{"formula": "hexagonal La2O3(11-22) surface", "sg": "P-3m1", "xc": "r2SCAN+rVV10", "surface energy γ [J/m2]": 1.20}
{"formula": "AsI3Sr3(110) surface", "sg": "I4132", "xc": "DFT (r2SCAN)", "surface energy γ [J/m2]": 0.28}
{"formula": "BeCa2Sb2(001) surface", "sg": "I-42d", "xc": "DFT (r2SCAN)", "surface energy γ [J/m2]": 0.66}
{"formula": "Ca2MgSe2Te(001) surface", "sg": "Immm", "xc": "r2SCAN+rVV10", "surface energy γ [J/m2]": 0.50}
{"formula": "Cs2Cu2MgI3Br3", "sg": "P21/m", "case": "(103) surface", "xc": "r2SCAN+rVV10", "surface energy γ [J/m2]": 0.22}
{"formula": "AgP3Si2(110) surface", "sg": "Cmc21", "xc": "r2SCAN+rVV10", "surface energy γ [J/m2]": 0.73}
{"formula": "CaLi4N6Si2Sr2(131) surface", "sg": "Cm", "xc": "DFT (r2SCAN)", "surface energy γ [J/m2]": 1.03}
{"formula": "Cu5KSi3(001) surface", "sg": "Cmcm", "xc": "DFT (PBEsol)", "surface energy γ [J/m2]": 0.87}
{"formula": "Al2FeIr(110) surface", "sg": "Fm-3m", "xc": "DFT (r2SCAN)", "surface energy γ [J/m2]": 1.95}
{"formula": "Heusler AlNbRu2(100) surface", "xc": "DFT (r2SCAN)", "surface energy γ [J/m2]": 3.13}
{"formula": "GeSeS", "sg": "P21/c", "case": "(100) surface", "xc": "r2SCAN+D4", "surface energy γ [J/m2]": 0.11}
{"formula": "Co3Mn2Ni(150) surface", "sg": "Cmmm", "xc": "DFT (r2SCAN)", "surface energy γ [J/m2]": 2.35}